Calculated properties

HSE06-D3(BJ)//r²SCAN+rVV10 predicts that the reaction Al(acac)3* + 3 H* (on O) → Al vacancy holding 3 H + Al(acac)3(g) at a top Al atom (originally bonded to 3 O) on a-Al2O3 surface, no adsorbates (surface area of 1.11 nm² per cell) (remark: not checked against measurements; crowded by its periodic images; one patch of a glass that a learned potential made) has an etch product desorption energy of 2.65 eV.